DFT results

HSE06 gives the (010) surface plane of ordered CdTe₀.₂₅Se₀.₇₅ (Pmm2) (CdTe termination above CdSe, from the bulk band edges) an electron affinity of 4.61 eV.

r²SCAN+rVV10 with HSE06 band edges predicts that tin replacing indium (Sn_In) in MgInAlTe₄ (I4̄) has an emission width at 300 K (hole capture at charge 0) of 0.29 eV.

r2SCAN gives the (111) surface plane of LuCu₅ (F4̄3m) (3 Cu termination above Lu) a work function of 4.73 eV.

r²SCAN with HSE06 band edges gives Mn on Pb's site in Na4PbO4 (P-1) (in the growth that favours it most) (remark: further charges may be stable) a formation energy with Fermi level at valence band top (charge +3) of -2.19 eV, a formation energy with Fermi level at valence band top (charge +2) of -2.82 eV and a formation energy with Fermi level at valence band top (charge +1) of -2.52 eV.

r²SCAN with HSE06 band edges predicts that Ga vacancy in BiGaTeO6 (P312) (remark: further charges may be stable) has an emission width at 300 K (electron capture at charge 0) of 0.84 eV.

r2SCAN predicts that the (001) surface plane of α-BaHf(PO₄)₂ (a half-occupied layer of Ba termination above O, from the bulk band edges) has an ionization energy of 4.66 eV.

r2SCAN gives the (110) surface of Ba2ZnSi2O7 (C2/c) (ending in O over O and Si, from the bulk band edges) an electron affinity of 1.95 eV.

r²SCAN with HSE06 band edges predicts that a palladium-on-barium antisite (Pd_Ba) in BaPdTeO₆ (P312) (μi fixed by the host's decomposition phases) (remark: further charges may be stable) has a formation energy with Fermi level in mid gap of 2.68 eV.